{"compound": "monoclinic YScZr2As4", "space_group": "P2/m, monoclinic", "method": "r²SCAN", "σ_abs/V for a small spherical nanoparticle in water at λ = 400–700 nm [μm²/μm³]": 13, "σ_abs/V for a small spherical nanoparticle in water at λ = 700–1350 nm [μm²/μm³]": 12}
{"compound": "BaZr4S8", "space_group": "R-3m", "method": "r2SCAN+rVV10", "σ_abs/V for a small spherical nanoparticle in water at λ = 400–700 nm [μm²/μm³]": 8.1, "σ_abs/V for a small spherical nanoparticle in water at λ = 700–1350 nm [μm²/μm³]": 13}
{"compound": "hexagonal Sc3Rh2In3", "space_group": "P-62m, hexagonal", "method": "r²SCAN", "σ_abs/V for a small spherical nanoparticle in water at λ = 400–700 nm [μm²/μm³]": 18, "σ_abs/V for a small spherical nanoparticle in water at λ = 700–1350 nm [μm²/μm³]": 4.8}
{"compound": "tetragonal MgAg2Au", "space_group": "I-4m2, tetragonal", "method": "r²SCAN", "σ_abs/V for a small spherical nanoparticle in water at λ = 400–700 nm [μm²/μm³]": 25, "σ_abs/V for a small spherical nanoparticle in water at λ = 700–1350 nm [μm²/μm³]": 0.96}